Compound  Symmetry  Case  Functional  Remark  Result
a single Re adatom on bare GaN(10-10)  -  -  r2SCAN+rVV10  a lower site may have been missed; the adatom is metastable, as it's lower once it enters or rearranges the surface  adatom–N bond length (shortest) at the most stable site 1.88 Å; elevation above the unadsorbed surface's outermost atom at the energetically lowest site 1.10 Å; Bader charge at the lowest-energy site 0.79 e; abs(μ<sub>spin</sub>) on the adatom (Hirshfeld, lowest site) 0.88 μB
decomposition of surface-bound MoF<sub>6</sub> to surface-bound MoF<sub>5</sub> and F on Mo(110) with 14.3 coadsorbed Al atoms per nm²  -  in-plane cell area 1.12 nm²  harmonic transition-state theory on RPBE//rev-vdW-DF2  an adsorbed state may be short-lived; the saddle is mainly another motion than the bond's breaking; may be too fast, as any rise to the separated fragments isn't counted  log₁₀ of the forward rate constant k<sub>f</sub> (s⁻¹) at 200 °C 9.1; log₁₀ of the forward rate constant k<sub>f</sub> (s⁻¹) at 300 °C 9.6; log₁₀ of the forward rate constant k<sub>f</sub> (s⁻¹) at 400 °C 9.9
the reaction CF3C(O)O* → CF2C(O)O* + F* on Rh(100)  -  -  RPBE//rev-vdW-DF2  -  reaction barrier measured from the adsorbed reactant 1.60 eV
quartz-type germanium dioxide  -  defect pair of phosphorus at the germanium position and aluminum at the germanium position, charge 0, C1 symmetry, atom: the defect's P, with 4 O as neighbours  r2SCAN  -  on-site force constant along the stiffest axis (all other atoms fixed) 74.6 eV/Å²; on-site IFC (intermediate axis, other atoms fixed) 57.9 eV/Å²; self-force constant along the softest principal axis with the rest of the lattice frozen 55.9 eV/Å²
initially bare Cu(110), then modified (added Cl: 11.2 per nm²)  -  recoil ejection of Cu from the surface, kick along the outward normal to the Cu atom, which has 3 Cu-Cu and 3 Cu-Cl bonds to the surface and lies 0.84 Å below the highest atom, 0.72 nm² cell at 0 K  r2SCAN molecular dynamics  not checked against measurements  estimated outward kinetic energy of the ejected CuCl after a recoil of 4.862 eV 0.12 eV; estimated outward kinetic energy of the ejected CuCl after a recoil of 5.148 eV 0.42 eV; estimated outward kinetic energy of the ejected CuCl after a recoil of 6.646 eV 1.30 eV; estimated outward kinetic energy of the ejected CuCl after a recoil of 7.51 eV 1.35 eV
hydroxylated (-111) surface of monoclinic HfO<sub>2</sub> with 2.3 terminal and 2.3 bridging OH groups per nm²  -  surface O atom (bonded to H and Hf, and to B of the adsorbate; 0.1 Å above the adsorbate-free surface's top heavy atom) beside intact adsorbed BMe3, surface coverage 0.76 nm⁻²  HSE06 ΔSCF on r2SCAN+rVV10 geometries  its lab check passed, but had no case like this  O 1s binding energy (referenced to the vacuum level of the adsorbate-free surface, calibrated to one measured line) 536.80 eV; binding energy offset of the oxygen 1s photoemission peak from the substrate's own peak 1.61 eV
antiparallel bilayer of CdI<sub>2</sub>-structured PbBr<sub>2</sub> translating from AbC AcB to AbC BaC stacking  -  registry given bottom first, anions in caps  optB86b-vdW  the same calculation in r2SCAN+rVV10 missed its lab check; sensitive to the choice of valence shells  Frenkel–Kontorova width of a shear-type domain wall 2.09 nm
bare tetragonal SrTiO3(001), TiO2-ended  -  ordered monolayer of the amine C4H11N (R-NH2 → RNH2*, R = butyl), 4.95 molecules per nm², 3 per cell  r2SCAN+rVV10 on rev-vdW-DF2 geometries  this kind of calculation missed its lab check; such changes were mostly too negative  coating-induced work function change Δφ from the vacuum level shift under flat-band conditions -2.86 eV
reaction MoOCl<sub>4</sub>* + H* → MoOCl<sub>3</sub>* + HCl* on Si-terminated tetragonal MoSi<sub>2</sub>(112) precovered with 7.3 H per nm²  -  in-plane cell area 1.24 nm²  r2SCAN+rVV10//rev-vdW-DF2  the same calculation in rev-vdW-DF2 missed its lab check on clean surfaces' barriers; the layer rearranges into a higher form than its reference, and a lower one may exist; the surface itself rearranges; the barrier may be too low, as DFT didn't follow the whole path; DFT didn't follow the whole path; further bonds break past the saddle  activation energy relative to the separately adsorbed reactants 2.06 eV
Si–Si bond rupture in aqueous medium with OH⁻ as the etching species (silicon represented by the cluster SiH<sub>2</sub>(SiH<sub>3</sub>)–SiH<sub>3</sub>)  -  extra explicit waters: 6, etchant: 1 M, mechanism: associative  PBE0-D3(BJ)/SMD//B3LYP-D4  this method missed its lab check  ΔG of the product complex vs. separated reactants (25 °C) -52.2 kJ/mol
protonolysis reaction NbH<sub>2</sub>Cl<sub>3</sub>(g) + H<sub>2</sub>(g) → NbH<sub>3</sub>Cl<sub>2</sub>(g) + HCl(g)  -  -  CCSD(T)//ωB97X-D3(BJ)  the same calculation in ωB97M-V missed its lab check on activation energies; its basis overbinds saddles with such heavy atoms, so the barrier is probably too low  enthalpic barrier at 298 K from infinitely separated reactants along the singlet reaction path 116.6 kJ/mol
4H-SiC  P63mc  Mg on Si's site next to interstitial C, on the quasi-cubic site of Si, net spin 1 μB at charge +1 and 0 μB at charge 0, in a metastable form at charge +1  DD-r2SCAN  from an extrapolated curve; such barriers missed their lab check, and real ones can be far lower  classical hole trapping barrier from configuration-coordinate potential energy curves, defect charge 0 before capture 0.01 eV
atomic N adsorbed on AlN(10-10), with one OH on each top Al and one H on each top N  -  coverage of 1.08 nm⁻²  r2SCAN+rVV10  the surface is metastable, as it has a lower form; a bond of the surface opens  E<sub>def</sub>,surf 5.83 eV; interaction energy between the deformed adsorbate and the deformed surface -7.56 eV; nonlocal dispersion contribution to the adsorption energy -0.11 eV; adsorption ΔZPE 0.13 eV; maximum harmonic frequency of the adsorbate 1186 cm^-1
amorphous In-Ga oxide (In:Ga = 2:1)  -  In atom (bonded to 6 O at 2.07 to 2.30 Å), defect-free, quenched sample 6  HSE06 on r2SCAN geometries  such values missed their lab check, which had only other elements; a learned potential made the glass  ¹¹⁵In quadrupole coupling C_Q (eQV_zz/h) -248 MHz
cyclo[CH<sub>2</sub>CHCHCHCHCH] ligand loss from Ru(cyclo[CH<sub>2</sub>CHCHCHCHCH])(C<sub>6</sub>H<sub>6</sub>)* to give Ru(C<sub>6</sub>H<sub>6</sub>)* and cyclo[CH<sub>2</sub>CHCHCHCHCH]* on Al/Ru-terminated RuAl(110)  -  -  harmonic transition-state theory on RPBE//rev-vdW-DF2  -  base-10 logarithm of the per-site reverse rate constant in s⁻¹ at 300 °C and unit coverages -3.8
a free-standing (011) film of 6 cation layers cut from polar orthorhombic (Pca21) ZrO2  -  polar axis c, bare  r2SCAN+rVV10  not checked against measurements; it may have no barrier to the lower form; only metastable  ΔE<sub>vac</sub> (P+ surface minus P− surface) -1.06 eV